lanthanum-doped tetragonal ZrO2 (space group P42/nmc) with La on 12.5% of its cation sites and compensating vacancies on 3.12% of its O sites, polar-phase (111) in-plane lattice, ε∥ = 0%, this phase in its lowest-energy epitaxial orientation, single quasirandom Zr28La4O62 supercell by HSE06 on r²SCAN+rVV10 geometries (remark: not checked against measurements; the polar phase is strongly distorted) → HOMO offset relative to the polar Pca2_1 film, with levels aligned at the anions -0.16 eV, conduction band minimum relative to that of the polar Pca21 film (aligned at the anions) 0.14 eV
polar orthorhombic (Pca21) ZrO2 with La on 6.25% of the cation sites and compensating vacancies on 1.56% of the O sites, clamped to the polar phase's (001) plane at +3% biaxial strain, in its own lowest orientation, one quasi-random Zr30La2O63 cell by HSE06 on r²SCAN+rVV10 geometries (remark: not checked against measurements) → HOMO offset relative to the polar Pca2_1 film, with levels aligned at the anions -0.02 eV, conduction band minimum relative to that of the polar Pca21 film (aligned at the anions) 0.09 eV
antipolar orthorhombic (Pbca) HfO2 with Gd on 6.25% of the cation sites and compensating vacancies on 1.56% of the O sites, clamped to the polar phase's (001) plane at +1% biaxial strain, in its own lowest orientation, one quasi-random Hf30Gd2O63 cell by HSE06 on r²SCAN+rVV10 geometries (remark: not checked against measurements; 4f levels left out) → HOMO offset relative to the polar Pca2_1 film, with levels aligned at the anions -0.09 eV, conduction band minimum relative to that of the polar Pca21 film (aligned at the anions) 0.55 eV
Ga-doped antipolar orthorhombic Pbca Hf0.5Zr0.5O2 with 12.5% Ga on the cation sites and 3.12% charge-compensating O vacancies on the O sites, polar-phase (001) in-plane lattice, ε∥ = +2%, this phase in its lowest-energy epitaxial orientation, single quasirandom Hf14Zr14Ga4O62 supercell by HSE06 on r²SCAN+rVV10 geometries (remark: not checked against measurements; the polar phase is strongly distorted) → HOMO offset relative to the polar Pca2_1 film, with levels aligned at the anions 0.07 eV, conduction band minimum relative to that of the polar Pca21 film (aligned at the anions) -0.01 eV